Simulation summary

Ca6AsNSb2 [Fm-3m] by WC (remark: doubtful: the cell and its end members may not have kept one structure) => ΔE_mix vs. Pm-3m Ca3NSb and Pm-3m Ca3AsSb -14.26 meV per atom